Within r2SCAN+rVV10 with HSE06 band edges, the Mo (110)–rock salt-type LiF (001) interface is found to have an electron barrier of 5.81 eV. Within r2SCAN+rVV10, WTeO6 [R-3] (partner: Ag(001), face: (0 1 2)) is found to have a work of adhesion to Ag(001) by r2SCAN+rVV10 of 1.71 J/m², a wetting ratio with Ag(001) by r2SCAN+rVV10 of 0.67 and an energy of the interface with Ag(001) by r2SCAN+rVV10 of 0.80 J/m². Fm-3m ScSe(100) on Fm-3m K2S(111) was studied in r2SCAN+rVV10 (remark: this method failed a lab check: work of separation), where its work of separation equals 0.228 J/m². the SnS2 (0001)/rhombohedral InSe (0001) interface was studied in r2SCAN+rVV10 with HSE06 band edges, where its valence offset (film less substrate) equals -1.46 eV and its conduction offset (film less substrate) equals -0.300 eV. Within HSE06, La2Th2O7 [R-3m] is found to have a theoretical band gap of 5.6 eV. the PbBrF (001)/ZnTe (100) interface, lattice match 2 was studied in r2SCAN+rVV10 with HSE06 band edges, where its valence offset (film less substrate) equals -2.43 eV and its conduction offset (film less substrate) equals -1.20 eV. a SrTl (110)/SrTiO3 (110) Schottky contact was studied in r2SCAN+rVV10 with HSE06 band edges (remark: this method failed a lab check: a barrier's change between two metals on one substrate), where its electron barrier equals 0.0830 eV and its hole barrier equals 3.25 eV. As2O5 (110) covered by Bi (01-12) was studied in r2SCAN+rVV10, where its shortest distance across equals 2.16 Å and its interface dipole equals -1.87 eV. Within r2SCAN, CaErIr2 [P4/mmm] (remark: 4f levels left out) is found to have a theoretical band gap of 0.0 eV. Within r2SCAN+rVV10, Li3Sb (110) covered by LaBi (100), lattice match 2 is found to have a shortest distance across of 2.84 Å and an interface dipole of -0.0553 eV. Within r2SCAN+rVV10 with HSE06 band edges, the GaS (0001)/GaSb (110) interface is found to have a valence offset (film less substrate) of -1.48 eV and a conduction offset (film less substrate) of 0.187 eV. the interface of AlP0.375As0.625 with ZnSe, strained to Ge (110) was studied in HSE06 + spin-orbit coupling (remark: this method failed a lab check: barrier for electrons), where its electron barrier from the first layer into the second equals -0.0439 eV. CoIn on amorphous HfSiO4 was studied in r2SCAN with HSE06 band edges (remark: a learned potential made the glass; doubtful), where its hole barrier equals 4.44 eV. a TmAu (110)/In2O3 (110) Schottky contact was studied in r2SCAN+rVV10 with HSE06 band edges (remark: this method failed a lab check: a barrier's change between two metals on one substrate; 4f levels left out), where its electron barrier equals -0.377 eV and its hole barrier equals 2.98 eV. the interface of GaSb0.5As0.5 with Al0.9375Ga0.0625As0.625Sb0.375, strained to InP (001) was studied in HSE06 + spin-orbit coupling, where its electron barrier from the first layer into the second equals 0.311 eV, its hole barrier from the first layer into the second equals 0.470 eV, its theoretical first layer's gap equals 0.741 eV and its theoretical second layer's gap equals 1.52 eV. Within r2SCAN+rVV10, I4/mmm Sr2TiO4(001) on I4/mmm BaO2(001) is found to have a work of separation of 1.24 J/m², a shortest distance across of 2.38 Å and an interface dipole of -0.820 eV.